Simulation summary

At the GGA-PBEsol level, TaNbC (No. 10) shows a unit-cell parameter a of 4.932 Å, a lattice parameter b of 3.102 Å, a lattice parameter c of 5.372 Å, a ρ of 11.55 g/cm³, a mean distance to the closest neighbouring atom of 2.178 Å and a conventional-cell β of 90.05 degrees. According to GGA-PBEsol, Ti₇NbN₈ (No. 12) has a unit-cell parameter a of 9.453 Å, a lattice parameter b of 4.233 Å, a lattice parameter c of 8.456 Å, a ρ of 5.926 g/cm³, a mean distance to the closest neighbouring atom of 2.091 Å and a conventional-cell β of 116.5 degrees. According to rVV10, SnSc₂Te₄ (No. 166) (keeping the GeSc₂Te₄ lattice) has a C33 of 72.51 GPa, a C44 of 22.95 GPa and a polycrystalline Poisson's ratio ν (Hill average) of 0.290. According to DFT-LDA, Co2NiAl6 (P-3m1) has a ΔH_f of -0.39 eV/atom. According to GGA-PBEsol, Cs₂LiInBr₆ (No. 225) (under 1.5 GPa pressure) has a unit-cell parameter a of 10.59 Å, a ρ of 4.854 g/cm³, a mean distance to the closest neighbouring atom of 2.863 Å and an average distance from the Li site to its 6 nearest neighbors of 2.642 Å. At the DFT-LDA level, a two-dimensional crystal of gallium(II) selenide (GaSe) (uniaxial strain ε_xx = +0.5%, x ∥ shortest lattice vector) shows an electron affinity (EA) of 3.81 eV. At the GGA-PBEsol level, Mn3Fe5 (Cmm2) (at 6 GPa) shows an average volume per atom of 10.5 Å³/atom. At the GGA-PBEsol level, Fe₂PtPd (No. 123) (NM calculation) (remark: doubtful: it includes the strain energy of another functional's geometry) shows a ΔE relative to the FM-initialized calculation of 624.8 meV per Fe atom. At the PBEsol+D3(BJ) level, ordered Cd₀.₂Mg₀.₈S₀.₈Te₀.₂ (No. 160) shows an average volume per atom of 24.5 Å³/atom. At the r2SCAN+rVV10 level, AlTaP₂Cl₂ (No. 10) (remark: doubtful) shows an average DOS within approximately ±0.2 eV of the Fermi level of 0.457 states/eV per atom. According to GGA-PBEsol, NbRuMo₂ (No. 225) (remark: without LO-TO splitting) has a top zone-centre optical mode of 211 cm⁻¹. According to PET-OMat-S (machine-learned potential), CoFe (No. 166) (under 7.5 GPa pressure) has a ΔH relative to the CsCl structure type of 78.78 meV per atom.